Cu3AsTe4 [#121], C_i^{0}, 32 atoms per supercell | HSE06 | density of states within about 0.4 eV of the Fermi level 0.231 states/eV per atom
Sc2TiB6 [#162] | LDA | density of states within about 0.4 eV of the Fermi level 0.273 states/eV per atom